bare W(110), reaction [C4H9S]* + SiH2(NEt2)2 → NEt2* + [C4H9S]SiH2(NEt2) (SiH2(NEt2)2 = bis(diethylamino)silane) at a full inhibitor layer of butanethiol (bound by BuSH → C4H9S* + ½ H2; 6.1 per nm²), less one molecule per cell,, 1.48 nm² cell, gas at 10 Pa by transition-state theory on r2SCAN+rVV10 (remark: not checked against measurements; from a constrained structure, not a true saddle; the reference layer relaxed to a lower form; with estimated vibrations) -> log10(A / s⁻¹) for the reaction from the adsorbed state at 250 °C 11.5, log10 of the rate constant from the adsorbed state in s⁻¹ at 250 °C -30.4
bare TiN(100) surface, reaction [C4H3S]* + Mo(CO)6 → [C4H3S]Mo(CO)5* + CO at a full inhibitor layer of thiophene (bound by thiophene → C4H3S* + ½ H2; 3.9 per nm²), less one molecule per cell,, supercell area 1.78 nm², p_gas = 10 Pa by transition-state theory on optB88-vdW//r2SCAN+rVV10 (remark: not checked against measurements; from a constrained structure, not a true saddle; with estimated vibrations) -> lg(r_net / s⁻¹) per site, competing pathways excluded, T = 150 °C -10.6, lg(r_net / s⁻¹) per site, competing pathways excluded, T = 250 °C -9.0, lg(r_net / s⁻¹) per site, competing pathways excluded, T = 350 °C -7.8
α-cristobalite SiO2(101) surface with a single-silanol density of 4.9 nm⁻², reaction Ru(PhEt)(Et-chd) → Ru(PhEt)* + Et-chd (with further changes of bonds; Ru(PhEt)(Et-chd) = (1-ethyl-1,4-cyclohexadiene)(ethylbenzene)ruthenium), simulation cell cross-section 1.63 nm² by r2SCAN+rVV10 (remark: other bonds change too) -> product-state length of the newly formed Ru–O bond 1.97 Å
clean Cu(111) surface, reaction AlHMe2 → AlHMe* + Me* (AlHMe2 = hydridodimethylaluminium) at a full inhibitor layer of butanethiol (bound by BuSH → C4H9S* + ½ H2; 6.1 per nm²), supercell area 1.48 nm², p_gas = 10 Pa by transition-state theory on optB88-vdW//r2SCAN+rVV10 (remark: not checked against measurements; from a constrained structure, not a true saddle; the inhibitors move aside, over an unknown barrier; the product can fall back, so it assumes a further step that takes 1 s; the top may be a constrained point on the way into the layer; with estimated vibrations) -> lg(r_net / s⁻¹) per site, competing pathways excluded, T = 150 °C -21.4, lg(r_net / s⁻¹) per site, competing pathways excluded, T = 250 °C -19.6, lg(r_net / s⁻¹) per site, competing pathways excluded, T = 350 °C -18.4
a-Si3N4 slab terminated by NH2 (4.3 nm⁻²) and NH (4.3 nm⁻²), reaction N-H* + HfCl4 → N-HfCl3* + HCl at a full inhibitor layer of (3-aminopropyl)triethoxysilane (bound by APTES → SiC9H22NO3* + H*; 1.7 per nm²), less one molecule per cell,, supercell area 1.16 nm², p_gas = 10 Pa by transition-state theory on ωB97M-V//r2SCAN+rVV10 (remark: not checked against measurements; an unconfirmed saddle; its edge-sharing tetrahedra may be unusually reactive; one patch of a glass that a learned potential made; the slab has a lower form; with estimated vibrations) -> E_a(from adsorbed state, 250 °C) in the Arrhenius rate law 0.74 eV, log10 of the rate constant from the adsorbed state in s⁻¹ at 250 °C 6.0, log10 of the back-reaction rate constant in s⁻¹ at 250 °C 12.4, lg of the reactive collision probability at the surface at 250 °C 0.0
amorphous HfO2 with 6.7 OH per nm², reaction [C8H17O3P]* + HfCl4 → Cl* + [C8H17O3P]HfCl3* at a full inhibitor layer of octylphosphonic acid (bound by OctPO3H2 + OH* → PC8H17O3* + H* + H2O; 5.0 per nm²), 1.19 nm² cell by HSE06-D3(BJ)//r2SCAN+rVV10 (remark: not checked against measurements; one patch of a glass that a learned potential made; the reference layer relaxed to a lower form) -> ΔE_rxn (separated reactants → adsorbed products) 0.48 eV
bare Ru(0001), reaction Ir(MeCp)(chd) → C12H14Ir* + H* (by C-H scission; Ir(MeCp)(chd) = (1,3-cyclohexadiene)(methylcyclopentadienyl)iridium), 1.01 nm² cell, gas at 10 Pa by transition-state theory on r2SCAN+rVV10 (remark: this method missed its lab check on sticking probabilities; a higher saddle may lie on the way; crowded by its periodic images; the adsorbed molecule has a nearly broken bond; with estimated vibrations) -> E_a(from adsorbed state, 250 °C) in the Arrhenius rate law 1.17 eV, log10(A / s⁻¹) for the reaction from the adsorbed state at 250 °C 14.2, log10 of the rate constant from the adsorbed state in s⁻¹ at 250 °C 3.0
Si(100)-(2×1) with H-Si-Si-H surface dimers (one H per dimer atom), bis(acetylacetonato)dicarbonylruthenium adsorbed, simulation cell cross-section 2.36 nm² by optB88-vdW//r2SCAN+rVV10 (remark: not checked against measurements) -> ΔE_ads for the molecularly adsorbed state (negative = stable) -0.78 eV
clean Pt(111) surface, reaction C5H7O2* + H2O → Hacac + OH* at a full inhibitor layer of acetylacetone (enol) (bound by Hacac → C5H7O2* + ½ H2; 2.4 per nm²), simulation cell cross-section 1.67 nm² by r2SCAN+rVV10 (remark: this method missed its lab check on layers' densities and losses; a higher saddle may lie on the way) -> energy barrier with respect to the adsorbed state 1.53 eV, TS energy relative to separated reactants 1.07 eV
clean Mo(110) surface, reaction MoF6 → MoF5* + F* at a full inhibitor layer of acetylacetone (enol) (bound by Hacac → C5H7O2* + ½ H2; 3.3 per nm²), simulation cell cross-section 1.54 nm² by r2SCAN+rVV10 (remark: not checked against measurements; the adsorbed precursor is ionized, so this holds only at about one per cell) -> energy barrier with respect to the adsorbed state 1.60 eV